DFT results

Q: What does PBEsol give for Zr$_{6}$GaBi$_{2}$ (space group #189) (remark: without LO-TO splitting)?
A: The highest Γ-point phonon frequency is 271 cm-1.

Q: What does MACE-MPA-0 (machine-learned potential) give for LaRuSbO$_{6}$ (space group #149) (remark: without LO-TO splitting)?
A: The highest Γ-point phonon frequency is 627 cm-1.

Task: estimate the rVV10 result for Sn$_{3}$Ge$_{2}$S$_{5}$Se$_{5}$ (space group #8) (remark: without LO-TO splitting).
Answer: highest Γ-point phonon frequency 305 cm-1

Task: estimate the Stillinger-Weber (force field) result for CdZn$_{4}$S$_{4}$Se (space group #119) (remark: without LO-TO splitting).
Answer: highest Γ-point phonon frequency 458 cm-1

Task: estimate the PBEsol result for Sc4PdAg3 (space group P4/mmm) (remark: without LO-TO splitting).
Answer: highest Γ-point phonon frequency 236 cm-1

Task: estimate the PET-OMAD-S (machine-learned potential) result for PtAu8Ag6 (space group R-3) (remark: without LO-TO splitting).
Answer: highest Γ-point phonon frequency 181 cm-1

Q: What does PBEsol give for Ag$_{9}$Cu (space group #12) (remark: without LO-TO splitting)?
A: The highest Γ-point phonon frequency is 195 cm-1.

Task: estimate the PBEsol result for Au6AgIn3 (space group P21/m) (remark: without LO-TO splitting).
Answer: highest Γ-point phonon frequency 174 cm-1